Computed values

CuAg3Cl4 in I-42m
functional: r2SCAN+rVV10
V/N: 21 Å^3/atom

AcNpTiO6 in P312
functional: r2SCAN+U
ΔEf: -3.4 eV/atom

C8H6BrN3S in P21/c
functional: r2SCAN+rVV10
V/N: 12 Å^3/atom

TiSc2Te4 in C2/m
functional: r2SCAN+rVV10
maximum integrated spin magnetization within an atomic sphere: 1.28 Bohr magnetons

NpPbBa2O6 in C2/m
functional: r2SCAN+U
mean net atomic charge of Ba from Bader analysis: 1.60 e
mean net atomic charge of Pb from Bader analysis: 1.39 e
mean net atomic charge of Np from Bader analysis: 2.75 e
mean net atomic charge of O from Bader analysis: -1.22 e

In16Ni3Ca4 in P4/mmm
functional: r2SCAN
G: 28.9 GPa
Young's modulus (Y): 74.2 GPa
Poisson's ratio: 0.29
ρ: 6.81 g/cm³
modulus of hydrostatic compression: 57.5 GPa
elastic anisotropy (universal index): 0.14

Ga7AgCa2 in P-4m2
functional: r2SCAN
EFG tensor eigenvalue Vzz for Ca: 0.87 ×10²¹ V/m²
η of the EFG at Ca: 0.96
magnitude of e²qQ/h at the Ca site: 0.855 MHz
highest Ca NQR frequency: 0.165 MHz
EFG tensor eigenvalue Vzz for Ag: -5.06 ×10²¹ V/m²
η of the EFG at Ag: 0.00

Sr2MgBiSb in Cmc21
functional: r2SCAN+rVV10
V/N: 34 Å^3/atom